DFT results

amorphous In-Ga-Zn oxide (In:Ga:Zn = 2:3:1), O atom (neighbours Ga at 1.83 Å (which has 4 O), Ga at 1.87 Å (5 O), In at 2.06 Å (6 O)), defect-free, quenched sample 3, 1 eV broadening, energy scale calibrated to ZnO's measured peak; r2SCAN with a full core hole (remark: such values missed their lab check; a learned potential made the glass); onset of the O K-edge absorption (where the cross-section reaches 0.25 Mb): 532.57 eV; centroid of the O K-edge absorption (over 528 to 548 eV): 538.98 eV; peak energy of the O K-edge absorption (1st of 4 peaks): 534.5 eV; peak energy of the O K-edge absorption (2nd of 4 peaks): 538.1 eV; peak energy of the O K-edge absorption (3rd of 4 peaks): 540.8 eV; peak energy of the O K-edge absorption (4th of 4 peaks): 546.0 eV
amorphous Ga-Zn oxide (Ga:Zn = 1:5), O atom (neighbours Ga at 1.81 Å (which has 4 O), Zn at 1.91 Å (4 O), Zn at 2.01 Å (4 O)), defect-free, quenched sample 2, 1 eV broadening, energy scale calibrated to ZnO's measured peak; LAK with a full core hole on r2SCAN geometries (remark: such values missed their lab check; a learned potential made the glass); onset of the O K-edge absorption (where the cross-section reaches 0.25 Mb): 531.98 eV; centroid of the O K-edge absorption (over 528 to 548 eV): 538.35 eV; peak energy of the O K-edge absorption (1st of 2 peaks): 536.0 eV; peak energy of the O K-edge absorption (2nd of 2 peaks): 545.4 eV
amorphous mixed oxide of indium, gallium and zinc in the atomic proportions 3:1:2, O atom (neighbours Zn at 1.92 Å (which has 4 O), In at 2.03 Å (5 O), In at 2.11 Å (6 O)), defect-free, melt-quenched sample 6, broadened by 1 eV, energy scale aligned to the experimental peak of ZnO; LAK with a full core hole on r2SCAN geometries (remark: such values missed their lab check; a learned potential made the glass); onset of the O K-edge absorption (where the cross-section reaches 0.25 Mb): 531.43 eV; centroid of the O K-edge absorption (over 528 to 548 eV): 538.12 eV; peak energy of the O K-edge absorption (1st of 3 peaks): 533.7 eV; peak energy of the O K-edge absorption (2nd of 3 peaks): 536.2 eV; peak energy of the O K-edge absorption (3rd of 3 peaks): 546.5 eV
indium gallium oxide (amorphous, 1 In per 5 Ga), O atom (neighbours Ga at 1.91 Å (which has 5 O), Ga at 1.93 Å (5 O), Ga at 1.94 Å (5 O)), defect-free, melt-quenched sample 8, broadened by 1 eV, energy scale aligned to the experimental peak of ZnO; r2SCAN with half a core hole (remark: such values missed their lab check; a learned potential made the glass); onset of the O K-edge absorption (where the cross-section reaches 0.25 Mb): 532.16 eV; centroid of the O K-edge absorption (over 528 to 548 eV): 539.74 eV; peak energy of the O K-edge absorption (1st of 5 peaks): 535.1 eV; peak energy of the O K-edge absorption (2nd of 5 peaks): 537.2 eV; peak energy of the O K-edge absorption (3rd of 5 peaks): 541.3 eV; peak energy of the O K-edge absorption (4th of 5 peaks): 545.0 eV